Simulation summary

DFT-r2SCAN gives AgCu2PTe4 (#121) an elastic stiffness constant C44 of 29.77 GPa, a ν_VRH of 0.325, a polycrystalline longitudinal elastic wave velocity v_l of 3.743 km s⁻¹, a transverse wave speed c_T in a polycrystalline solid of 1.905 km s⁻¹ and a Θ_D (elastic) of 211.8 K.
DFT-r2SCAN gives Ti4CN3 (#65) (uniaxial strain ∥ [010]: +0.8%) a maximum first-shell Ti–neighbour separation r_max of 2.180 Å and a strain averaged over the two transverse directions of -0.146 %.
DFT-r2SCAN predicts that FeRh2Ga3 (#123) has a bulk modulus B_0 of 212 GPa.
Experimentally, unstrained Bi2Te3 (tetradymite, R-3m) has an electron mass of 0.58 m_e (density-of-states). GLLB-SC gives Bi2Te3 (#164) (biaxially strained by +1% in the (0001) plane) an electron band mass of 0.14 m0.